DFT results

Calculations on NbNiSi (niobium nickel silicide) (space group F-43m) with PET-OMat-S (machine-learned potential) yield a lowest optical phonon at the zone centre (negative if imaginary) of 246.2 cm⁻¹.